BaIr2Sn2 (P4/nmm) | r²SCAN | volume 23.3 Å³ per atom
GeNa2S3 (P21/c) | r²SCAN | density-of-states mass of the electrons 0.67 mₑ | density-of-states mass of the holes 1.29 mₑ | electrons' least distance to the next band, among the states near their edge 0.07 eV | electron mass in the lightest direction 0.67 mₑ | electron mass in the heaviest direction 0.86 mₑ | distance from the electrons' edge to the other spin's 0.00 eV
O13Sc2Ti5 (C2/c), gap: HSE06, wavelength: 365, pitch: 164, height: 292 | an index that was given by hand (remark: with an index that was given by hand) | efficiency of a flat lens's zone at 365 nm 87 % | film's refractive index n at 365 nm 2.58 | film's extinction coefficient k at 365 nm 0.00
LaNb2O24Sr7Ta4V2 (C2) | r²SCAN | energy of formation -3.17 eV per atom
Pd5SiSn (P4/mmm) | r²SCAN, from the optical spectrum | plasma energy of the free electrons 3.57 eV
Ca2O8Ti3 (Cmmm) | HSE | theoretical band gap 3.06 eV
HfO8Ra2Si2 (P4bm) | HSE | theoretical band gap 5.91 eV
BrHfIMgTe2 (P3m1) | r²SCAN+D4 | volume 31.6 Å³ per atom